* K2Sr6Cd7Ge39(2-1-13) slab (R3, #146): r2SCAN+rVV10 (remark: may be polar) surface energy 0.8 J/m2